DFT results

r2SCAN meta-GGA predicts that VUSe3 in Pnma (at 600 K) has a phonon thermal conductivity (κph) of 0.94 W/m-K, a κL (isotopically pure) of 0.95 W/m-K, a phonon thermal conductivity for a grain size of 100 nm of 0.83 W/m-K, a lattice thermal diffusivity αL of 0.52 mm²/s, an isochoric heat capacity Cv of 1.81 MJ/(m³ K) and a heat-capacity-weighted phonon–phonon linewidth in per cent of frequency of 3.6.

r2SCAN meta-GGA gives Rh2UO6 in P42/mnm (at 600 K) a phonon thermal conductivity (κph) of 9.7 W/m-K, a κL (isotopically pure) of 9.7 W/m-K, a phonon thermal conductivity for a grain size of 100 nm of 6.9 W/m-K, a lattice thermal diffusivity αL of 3.0 mm²/s, an isochoric heat capacity Cv of 3.24 MJ/(m³ K) and a heat-capacity-weighted phonon–phonon linewidth in per cent of frequency of 1.7.

r2SCAN+U predicts that TaFeBa4O8 in Cmmm (at 600 K) has a phonon thermal conductivity (κph) of 2.3 W/m-K, a κL (isotopically pure) of 2.3 W/m-K, a phonon thermal conductivity for a grain size of 100 nm of 1.9 W/m-K, a lattice thermal diffusivity αL of 0.94 mm²/s, an isochoric heat capacity Cv of 2.50 MJ/(m³ K) and a heat-capacity-weighted phonon–phonon linewidth in per cent of frequency of 6.0.

r2SCAN+U gives Ba2TaWO6 in Fm-3m (at 600 K) a phonon thermal conductivity (κph) of 4.8 W/m-K, a κL (isotopically pure) of 4.9 W/m-K, a phonon thermal conductivity for a grain size of 100 nm of 3.9 W/m-K, a lattice thermal diffusivity αL of 1.7 mm²/s, an isochoric heat capacity Cv of 2.80 MJ/(m³ K) and a heat-capacity-weighted phonon–phonon linewidth in per cent of frequency of 3.4.

r2SCAN+rVV10 predicts that In2MnSe3S in P1 (at 300 K) has a phonon thermal conductivity along the a axis of 3.8 W/m-K, a κL,b of 3.8 W/m-K and a κL,c of 4.9 W/m-K.

r2SCAN+rVV10 gives AgScPo2 in P-3m1 (at 300 K) a phonon thermal conductivity along the a axis of 1.0 W/m-K, a κL,b of 1.0 W/m-K and a κL,c of 1.0 W/m-K.

r2SCAN+rVV10 predicts that Cs2Rb2ZnAs2 in R-3m (at 300 K) has a phonon thermal conductivity along the a axis of 0.78 W/m-K, a κL,b of 0.78 W/m-K and a κL,c of 0.57 W/m-K.

In the lab, CuO (C2/c) shows a thermal conductivity of 17.7 W/(m K) (ceramic, 310.9 K) and a thermal conductivity of 13.5 W/(m K) (298 K). r2SCAN meta-GGA gives CuO in I4/m (at 300 K) a phonon thermal conductivity along the a axis of 18 W/m-K, a κL,b of 18 W/m-K and a κL,c of 41 W/m-K.

r2SCAN meta-GGA gives ScSeS in C2/m (at 300 K) a phonon thermal conductivity along the a axis of 2.3 W/m-K, a κL,b of 8.4 W/m-K and a κL,c of 9.2 W/m-K.

r2SCAN meta-GGA gives LaOSe in Cmce (at 600 K) a phonon thermal conductivity (κph) of 1.5 W/m-K, a κL (isotopically pure) of 1.5 W/m-K, a phonon thermal conductivity for a grain size of 100 nm of 1.3 W/m-K, a lattice thermal diffusivity αL of 0.76 mm²/s, an isochoric heat capacity Cv of 1.92 MJ/(m³ K) and a heat-capacity-weighted phonon–phonon linewidth in per cent of frequency of 7.3.

r2SCAN meta-GGA gives Mg2Na3P5O16 in P2/c (at 300 K) a phonon thermal conductivity along the a axis of 1.6 W/m-K, a κL,b of 1.6 W/m-K and a κL,c of 1.7 W/m-K.

r2SCAN meta-GGA gives ScAlO3 in R-3 (at 600 K) a phonon thermal conductivity along the a axis of 7.3 W/m-K, a κL,b of 7.3 W/m-K and a κL,c of 7.4 W/m-K.

r2SCAN+rVV10 predicts that CdAs2 in I4_122 (at 600 K) has a phonon thermal conductivity (κph) of 1.7 W/m-K, a κL (isotopically pure) of 1.7 W/m-K, a phonon thermal conductivity for a grain size of 100 nm of 1.2 W/m-K, a lattice thermal diffusivity αL of 1.1 mm²/s, an isochoric heat capacity Cv of 1.64 MJ/(m³ K) and a heat-capacity-weighted phonon–phonon linewidth in per cent of frequency of 4.1.

r2SCAN meta-GGA gives full-Heusler AlNbFe2 (at 600 K) a phonon thermal conductivity (κph) of 24 W/m-K, a κL (isotopically pure) of 25 W/m-K, a phonon thermal conductivity for a grain size of 100 nm of 17 W/m-K, a lattice thermal diffusivity αL of 7.6 mm²/s, an isochoric heat capacity Cv of 3.16 MJ/(m³ K) and a heat-capacity-weighted phonon–phonon linewidth in per cent of frequency of 0.45.

r2SCAN+U predicts that Ba2Ni3O8 in C2/m (at 300 K) has a phonon thermal conductivity (κph) of 9.0 W/m-K, a κL (isotopically pure) of 9.2 W/m-K, a phonon thermal conductivity for a grain size of 100 nm of 5.8 W/m-K, a lattice thermal diffusivity αL of 3.8 mm²/s, an isochoric heat capacity Cv of 2.38 MJ/(m³ K) and a heat-capacity-weighted phonon–phonon linewidth in per cent of frequency of 0.93.

r2SCAN meta-GGA predicts that Nd3CuSiS7 in P63 (at 600 K) has a phonon thermal conductivity along the a axis of 1.2 W/m-K, a κL,b of 1.2 W/m-K and a κL,c of 1.6 W/m-K.